Computed values

| crystal | case | functional | remark | energy of the transition state relative to the neutral dangling bond alone and NH3 in the gas [eV] | energy of the final state relative to the neutral dangling bond alone and NH3 in the gas [eV] |
|---|---|---|---|---|---|
| near-interface Ge dangling-bond defect backed by one Ge and two Si at SiO2 on relaxed Si0.5Ge0.5(001) | 0.9 Å into the Si0.5Ge0.5 from interface 1, total charge 0, reaction: Ge• + NH3 → Ge-NH2 + H | HSE | one path at one site in one model; the bonds that change differ from those named; the released atom ends up bonded, not free; not checked against measurements | 1.15 | 1.04 |